Y6WO12 (R-3)
functional: HSE06 hybrid DFT
calculated band-gap energy: 4.56 eV

RuBe4 (I4/m), (120) slab
functional: r2SCAN meta-GGA
γ_surf: 2.16 J/m2

Ca3Bi2Te6 (R-3m)
functional: r2SCAN+rVV10
mean atomic volume: 33.5 Å3/atom

MgZn4Te5 (I-4), temperature: 300
functional: Boltzmann equation in PET-MAD, on a structure that the potential relaxed and DFT didn't
wave-like tunneling fraction of κL at 300 K from the Boltzmann transport equation with a machine learning potential: 1.00 %
Γ_4ph/Γ_total of heat-carrying modes (300 K, BTE, ML potential): 21.0 %
κ-weighted median phonon MFP (MLIP, BTE, 300 K): 653.5 nm
lattice thermal conductivity along the a axis at 300 K from the Boltzmann transport equation with a machine learning interatomic potential: 19.52 W/(m·K)
κph,b (300 K, MLIP + BTE): 19.52 W/(m·K)
c-axis lattice thermal conductivity at 300 K from the Boltzmann transport equation with a machine-learned potential: 18.78 W/(m·K)

NaCl-type strontium oxide
functional: Boltzmann equation in the hybrid HSE06
relative coherence contribution to the lattice thermal conductivity at 300 K (BTE, HSE06): 1.00 %
κL anisotropy (max/min) at 300 K from the HSE06 phonon BTE: 1.00
HSE06 Boltzmann-transport lattice thermal conductivity κl along the poorest-conducting direction at 300 K: 11.68 W/(m·K)
phonon ⟨Γ/ω⟩ at 300 K (HSE06, BTE): 2.99 %
average lattice thermal conductivity at 300 K from the Boltzmann transport equation (HSE06): 11.68 W/(m·K)
average lattice thermal conductivity at 300 K for a grain size of 20 nm (HSE06): 4.06 W/(m·K)
experiment: thermal conductivity = 10 W/(m K) (ceramic, 298 K)

BaTi6O13 (barium hexatitanate) (P-1)
functional: Boltzmann equation in r2SCAN
Wigner coherence term as a fraction of the total lattice thermal conductivity at 300 K (r2SCAN, Boltzmann transport): 35.97 %
highest-to-lowest directional ratio of lattice thermal conductivity κl at 300 K obtained by solving the BTE with r2SCAN force constants: 1.19
r2SCAN BTE phonon thermal conductivity κph in the direction of poorest heat conduction at 300 K: 2.14 W/(m·K)
average phonon linewidth-to-frequency ratio at 300 K from the Boltzmann transport equation with r2SCAN: 3.75 %
r²SCAN-calculated mean κph at 300 K: 2.33 W/(m·K)

Fe2MnGa (P4/mmm)
functional: r2SCAN meta-GGA
highest magnetic moment on any atom: 3.16 μB
magnetization: 1.88 T
Fermi-level spin polarization magnitude: 68 %
energy advantage of parallel spin alignment over the best alternative arrangement: 29 meV per magnetic atom

chalcopyrite copper aluminum diselenide, donors: 5, acceptors: 5, bias: 0.3, share: 33
functional: Kwant, on bands from HSE06's form (at 33% exact exchange) with spin-orbit coupling
tunnelling current at a reverse bias of 0.3 V: -0.5 log₁₀ of A/cm²
zero-bias tunneling resistance: 1.2 log₁₀ of Ω cm²
J_peak (forward tunnelling): -2.9 log₁₀ of A/cm²

Tl3AlCl6 (Cmc21), (310) surface
functional: r2SCAN+rVV10
γ_surf: 0.15 J/m2

SrSc2F8 (C2/m)
functional: Boltzmann equation in r2SCAN
Wigner coherence term as a fraction of the total lattice thermal conductivity at 300 K (r2SCAN, Boltzmann transport): 24.00 %
highest-to-lowest directional ratio of lattice thermal conductivity κl at 300 K obtained by solving the BTE with r2SCAN force constants: 1.45
r2SCAN BTE phonon thermal conductivity κph in the direction of poorest heat conduction at 300 K: 2.69 W/(m·K)
average phonon linewidth-to-frequency ratio at 300 K from the Boltzmann transport equation with r2SCAN: 4.20 %
r²SCAN-calculated mean κph at 300 K: 3.11 W/(m·K)

Bi4MgTe7 (P-3m1)
functional: HSEsol
mean atomic volume: 32.5 Å3/atom

Er3CSe2 (Immm)
functional: r2SCAN meta-GGA
mean atomic volume: 20.6 Å3/atom

strontium vanadate fluorapatite (Sr5V3O12F), temperature: 300, grain: 20
functional: Boltzmann equation in r2SCAN
average phonon linewidth-to-frequency ratio at 300 K from the Boltzmann transport equation with r2SCAN: 8.17 %

Sc5Pt4Ge6 (Immm)
functional: r2SCAN meta-GGA
bulk modulus K: 131 GPa

W2Mo3Si3 (Ibam)
functional: r2SCAN meta-GGA
crystallographic density Dx: 10.79 g/cm3
energy relative to competing phases: 18 meV atom⁻¹
cohesive energy of the solid: 6.16 eV atom⁻¹
Fermi-level density of states: 0.47 per eV per atom

Mn4Fe2Ga3 (P-3m1)
functional: r2SCAN meta-GGA
spectral width of the hyperbolic region: 0.00 eV
chroma: 3
L* colour parameter: 76
redness (a*): 1
b* value: 3
smallest principal plasma frequency ħω_p: 4.93 eV